## gas-phase formation of RhI(CO)2 and SiH2ClI from RhCl(CO)2 and SiH2I2 via ligand exchange
ωB97X-D3(BJ) results
new Rh–I bond length in the first product: 2.53 Å
Mayer bond order between the newly bonded Rh and I atoms in the first product: 0.92
Hirshfeld charge of Rh in the first product: 0.21 e
distance between the newly bonded Si and Cl atoms in the second product: 2.04 Å
second-product Mayer bond order for the newly created Si–Cl bond: 1.18
Hirshfeld atomic charge of Si in the second reaction product: 0.30 e